A neutral Ti vacancy (site 2 of 3) in MgTi5Ni6 (C2/m) (24-atom cell, from the pure elements) was studied in WC (remark: doubtful: it includes the strain energy of another functional's geometry), where its energy of formation equals 2.23 eV.

A neutral Pd self-interstitial (Pdᵢ) in PdIn₂ (I4/mcm) (24-atom host supercell, In-rich regime) was studied in optB88-vdW (remark: doubtful: it includes the strain energy of another functional's geometry), where its energy of formation equals 1.98 eV.

Within r²SCAN, a neutral Ti-on-Rh antisite defect (Ti_Rh) in Ti₂CrRh (P4/mmm) (32-atom supercell, referenced to the pure elements) is found to have an energy of formation of 2.30 eV.

Within GGA-PBEsol, a neutral Te vacancy in Ti2Te (I4/mmm) (27-atom cell, Ti-rich) is found to have an energy of formation of 2.39 eV.

Within HSE, a neutral Fe vacancy (V_Fe) in Y₂Fe₂CSi₂ (C2/m) (28-atom supercell, referenced to the pure elements) (remark: doubtful: it includes the strain energy of another functional's geometry) is found to have an energy of formation of 1.78 eV.

Within rVV10, a neutral Mo-on-Se antisite in MoVS2Se2 (P-6m2) (24-atom cell, from the pure elements) is found to have an energy of formation of 3.51 eV.

Within r2SCAN+D3(BJ)-ATM, a neutral Se interstitial in Cd5SSe4 (I-4) (30-atom cell, from the pure elements) (remark: doubtful: it includes the strain energy of another functional's geometry) is found to have an energy of formation of 1.49 eV.

A neutral In vacancy (V_In) in In₂SnTe (I4̄2d) (32-atom supercell, referenced to the pure elements) was studied in r2SCAN+D3(BJ) (remark: doubtful), where its energy of formation equals 1.39 eV.

Within r²SCAN, a neutral S vacancy (V_S) (site 3 of 4) in WSTe (Cm) (24-atom supercell, referenced to the pure elements) (remark: doubtful: it includes the strain energy of another functional's geometry) is found to have an energy of formation of 3.30 eV.

The neutral B interstitial (Bᵢ) in LaAg₅ (F4̄3m) (24-atom host supercell, La-rich regime) was studied in r2SCAN+SOC, where its energy of formation equals 2.04 eV.

Within GGA-PBEsol, a neutral O self-interstitial (Oᵢ) in LaTaN₂O (Pmc2₁) (40-atom supercell, referenced to the pure elements) is found to have an energy of formation of -0.62 eV.

A neutral Se vacancy (V_Se) (next to 3 Cu and 1 Ti) in TiCu₆GeSe₈ (I4̄m2) (32-atom supercell, referenced to the pure elements) was studied in DFT-LDA (remark: doubtful: it includes the strain energy of another functional's geometry), where its energy of formation equals 2.54 eV.

A neutral Ir vacancy (V_Ir) (next to 12 Ir) in Ir₃Pt (P4/mmm) (48-atom host supercell, Ir-rich regime) was studied in AM05 (remark: doubtful: it includes the strain energy of another functional's geometry), where its energy of formation equals 2.25 eV.

A neutral Zn-on-Ga antisite (4-fold site) in Sr2ZnGa2 (C2/m) (30-atom cell, from the pure elements) was studied in PET-OMAD-S (machine-learned potential), where its energy of formation equals 0.46 eV.

Within r²SCAN, the neutral O interstitial (Oᵢ) in Nb₁₀Mo (C2/m) (33-atom host supercell, Nb-rich regime) is found to have an energy of formation of -3.97 eV.

A neutral Ta vacancy (V_Ta) in TaNi (P4/mmm) (32-atom host supercell, Ni-rich regime) was studied in r²SCAN, where its energy of formation equals 1.72 eV.